Simulation summary

r²SCAN+U predicts that the cadmium iron neptunium oxide Cd2FeNpO6 [P-1, No. 2] has a mean Bader charge (Cd) of 1.32 e, a mean Bader charge (Fe) of 1.55 e, a mean Bader charge (Np) of 2.78 e and a mean Bader charge (O) of -1.16 e.